Calculated properties

RuVTe3 [P21/m] | r²SCAN+rVV10 | barrier to sliding: 4.86 meV/Å² | barrier to sliding, at the harder gap if there are two: 4.86 meV/Å²